Computed values

DFT (PBEsol) run on iron(III) vanadate (I-4m2), Sn_V center, 1/4 substitution finished: lattice parameter along the a axis = 5.783 Å, cell parameter along the c axis = 8.323 Å, average distance from the dopant site to its 4 nearest neighbors = 1.944 Å, volume change per atom = 2.598 %
r2SCAN meta-GGA run on CuAl2-type dichromium boride, Fe_Cr center, 1/16 substitution finished: lattice parameter along the a axis = 5.103 Å, cell parameter along the c axis = 4.226 Å, average distance from the dopant site to its 15 nearest neighbors = 2.496 Å, volume change per atom = -0.677 %
HSE06 hybrid DFT run on bridgmanite (MgSiO3) (Pnma), Ti substituting for Mg, 1 in 8 finished: lattice parameter along the a axis = 4.931 Å, lattice constant b = 6.891 Å, cell parameter along the c axis = 4.806 Å, average distance from the dopant site to its 8 nearest neighbors = 2.251 Å, volume change per atom = 1.009 %
r2SCAN meta-GGA run on Co26Pb (Fm-3m) finished: lattice parameter along the a axis = 10.68 Å
r2SCAN meta-GGA run on Ca2In8Ga (Cmmm), Cd_In center (site 3 of 3), 1/24 substitution finished: lattice parameter along the a axis = 6.813 Å, lattice constant b = 6.790 Å, cell parameter along the c axis = 12.20 Å, average distance from the dopant site to its 11 nearest neighbors = 3.217 Å, volume change per atom = -0.636 %
r2SCAN meta-GGA run on NbW3Mo8 (Cmmm), vanadium-for-molybdenum substitution (next to 6 Mo and 2 Nb), with 12.5% vanadium finished: lattice parameter along the a axis = 4.466 Å, lattice constant b = 9.450 Å, cell parameter along the c axis = 8.918 Å, average distance from the dopant site to its 8 nearest neighbors = 2.726 Å, volume change per atom = -1.255 %
HSE06 hybrid DFT run on Ag3TeSe3Br (R3m) finished: lattice parameter along the a axis = 8.236 Å, cell parameter along the c axis = 11.96 Å
r2SCAN meta-GGA run on Ca4SnP (P4/mmm) finished: lattice parameter along the a axis = 5.074 Å, cell parameter along the c axis = 7.189 Å, calculated density = 2.781 g/cc, average nearest-neighbor distance ⟨d_NN⟩ = 3.071 Å, shortest interatomic distance = 3.051 Å
r2SCAN meta-GGA run on GaAl3As2Sb2 (P3m1), Cd_Ga center, 1/4 substitution finished: lattice parameter along the a axis = 4.180 Å, cell parameter along the c axis = 13.91 Å, average distance from the dopant site to its 4 nearest neighbors = 2.660 Å, volume change per atom = 0.878 %
r2SCAN meta-GGA run on Ag4Cu (C2/m) finished: lattice parameter along the a axis = 9.085 Å, lattice constant b = 3.923 Å, cell parameter along the c axis = 6.424 Å
r2SCAN meta-GGA run on Nb2CN (P-6m2) finished: lattice parameter along the a axis = 3.004 Å, cell parameter along the c axis = 17.19 Å
r2SCAN meta-GGA run on LaCu2Ga3 (P6/mmm), Hg_Ga center, 1/18 substitution finished: lattice parameter along the a axis = 5.421 Å, cell parameter along the c axis = 4.106 Å, average distance from the dopant site to its 8 nearest neighbors = 2.734 Å, volume change per atom = 1.030 %
HSE06 hybrid DFT run on K16BC15 (P2) finished: lattice parameter along the a axis = 9.094 Å, lattice constant b = 10.80 Å, cell parameter along the c axis = 9.111 Å
r2SCAN meta-GGA run on MnPt8 (I4/mmm), Ni_Pt center (next to 1 Mn and 11 Pt), 1/24 substitution finished: lattice parameter along the a axis = 8.311 Å, cell parameter along the c axis = 3.911 Å, average distance from the dopant site to its 12 nearest neighbors = 2.746 Å, volume change per atom = -0.856 %
r2SCAN meta-GGA run on Pd7InSb2As2 (C2/m) finished: lattice parameter along the a axis = 5.531 Å, lattice constant b = 5.529 Å, cell parameter along the c axis = 15.45 Å, calculated density = 8.955 g/cc, average nearest-neighbor distance ⟨d_NN⟩ = 2.536 Å, β (conventional cell) = 100.3 degrees
DFT (PBEsol) run on NaMoO2 (P-1) finished: lattice parameter along the a axis = 5.753 Å, lattice constant b = 5.815 Å, cell parameter along the c axis = 6.615 Å